Simulation summary

1. Au (Fm$\bar{3}$m): r²SCAN+rVV10 density 18.99 g/cm³, energy above competing phases 2 meV/atom, cohesive energy 3.81 eV/atom, states at Fermi level 0.27 per eV per atom; vs experimental value: density = 19.28 g/cm³ (fcc), cohesive energy = 3.82 eV per atom (298 K)
2. TbNaSi$_2$O$_6$ (P$\bar{1}$): r²SCAN+rVV10 density 3.98 g/cm³, energy above competing phases 14 meV/atom
3. Mg$_{16}$S$_{15}$I (I$\bar{4}$3m): r²SCANh density 2.22 g/cm³, energy above competing phases 94 meV/atom
4. rock-salt ScSb (Fm-3m): r²SCAN density 5.44 g/cm³, energy above competing phases -209 meV/atom, cohesive energy 4.41 eV/atom, states at Fermi level 0.14 per eV per atom; vs experimental value: cohesive energy = 4.01 eV per atom (heats of formation)
5. barium palladium sulfide BaPd$_2$S$_4$ (P2$_1$/m): r²SCAN density 4.85 g/cm³, energy above competing phases 187 meV/atom, cohesive energy 3.97 eV/atom
6. niobium oxide Nb$_{27}$O (I4/mmm), nonmagnetic calculation: r²SCAN density 8.49 g/cm³, cohesive energy 6.46 eV/atom, states at Fermi level 1.148 per eV per atom
7. Ni3Cu7 (R-3m): r²SCAN+rVV10 density 9.37 g/cm³, energy above competing phases 12 meV/atom, cohesive energy 4.35 eV/atom, states at Fermi level 0.48 per eV per atom
8. potassium gadolinium sulfide KGdS$_2$ (R$\bar{3}$m): r²SCAN density 4.08 g/cm³, energy above competing phases -201 meV/atom, cohesive energy 4.84 eV/atom
9. Sr2CuFeO3S (P4/nmm): r²SCAN density 5.26 g/cm³, energy above competing phases -5 meV/atom, cohesive energy 5.07 eV/atom
10. potassium erbium copper selenide KEr$_2$CuSe$_4$ (Cmcm): r²SCAN density 6.25 g/cm³, energy above competing phases -10 meV/atom
11. V40BC16 (P1), no spin: r²SCAN density 6.21 g/cm³, cohesive energy 5.98 eV/atom, states at Fermi level 0.449 per eV per atom
12. GaLaTeO$_6$ (P312): r²SCAN density 5.96 g/cm³, cohesive energy 5.14 eV/atom